According to a tunnelling model on r²SCAN (VASP, relaxed), the Ga-for-Si substitution at plane 2, site 1 (4-fold coordinated by Si) in a-Ti₀.₅₀Si₀.₅₀-on-Si contact sample 14 has a log10 of the contact resistivity in Ω cm² of -8.92. At the a tunnelling model on r²SCAN (VASP, relaxed) level, As for Si in plane 4 (site 1, with 4 Si as neighbours) at a contact of amorphous Ti0.50Si0.50 on Si, sample 1 shows a log10 of the contact resistivity in Ω cm² of -9.54. At the a tunnelling model on r²SCAN (VASP, relaxed) level, B in a void of the film (site 3, with 3 Ti, 4 Ge and 1 Si as neighbours) at a contact of amorphous Ti0.50(Si,Ge)0.50 on Si0.5Ge0.5, sample 16 shows a log10 of the contact resistivity in Ω cm² of -9.23. At the a tunnelling model on HSE06 with spin–orbit coupling level, P in a void on the film side of the a-Ti₀.₅₀(Si,Ge)0.50/Si₀.₅Ge₀.₅ interface (sample 14, site 1, coordinated by 1 Ti, 2 Ge and 4 Si) shows a log10 of the contact resistivity in Ω cm² of -8.75. At the a tunnelling model on r²SCAN (VASP, relaxed, spin orbit: False) level, sample 25 of the junction between amorphous Ti₀.₅₀Si₀.₅₀ and the underlying Si with one Sb atom in an interstice of the film (site 1, coordination shell of 1 Ti and 8 Si) shows a log10 of the contact resistivity in Ω cm² of -9.32. According to a tunnelling model on r²SCAN (VASP, relaxed), Ga for Ge in the film (site 1, with 5 Ti and 1 Ge as neighbours) at a contact of amorphous Ti0.50(Si,Ge)0.50 on Si0.5Ge0.5, sample 13 has a log10 of the contact resistivity in Ω cm² of -8.90. According to a tunnelling model on r²SCAN (VASP, relaxed), Se for Ge in plane 3 (site 3, with 2 Ge and 2 Si as neighbours) at a contact of amorphous Ti0.50(Si,Ge)0.50 on Si0.5Ge0.5, sample 10 has a log10 of the contact resistivity in Ω cm² of -9.49. According to a tunnelling model on r²SCAN (VASP, relaxed), the Sb_Si defect coordinated to 2 Ge and 2 Si at site 1 in plane 3 of Si₀.₅Ge₀.₅/a-Ti₀.₅₀(Si,Ge)0.50 junction sample 16 has a log10 of the contact resistivity in Ω cm² of -9.19.